DFT results

crystal & symmetry & case & theory & work function φ [eV] \\
\hline
orthorhombic NbCuGa & No. 38 & (010) surface plane & DFT-r2SCAN & 4.55 \\
W5Si3 & I4/mcm & (211) surface & r2SCAN+rVV10 & 4.66 \\
monoclinic Fe₄Rh₃ & No. 12 & (311) surface plane & DFT-r2SCAN & 4.74 \\
UPd2Al3 & P6/mmm & (21-31) surface & DFT-r2SCAN & 4.03 \\
orthorhombic Dy₂AsS & No. 59 & (010) surface plane & r2SCAN+rVV10 & 2.90 \\
GdMg2Ir & Cmcm & (041) surface & DFT-r2SCAN & 2.78 \\
monoclinic MnFeSi₂ & No. 4 & (100) surface plane & DFT-r2SCAN & 4.51 \\
cubic Co₆Sn₂B & No. 225 & (331) surface plane & DFT-r2SCAN & 4.33 \\
orthorhombic Sc₂Ge & No. 62 & (103) surface plane & DFT-r2SCAN & 3.37 \\
rhombohedral Y₂Al₃Si & No. 166 & (112̄3) surface plane & DFT-r2SCAN & 3.61 \\
monoclinic Fe₃Al₂Ge & No. 12 & (010) surface plane & r2SCAN+rVV10 & 4.69 \\
A15 Zr₃Hg & - & (211) surface plane & DFT-r2SCAN & 3.65 \\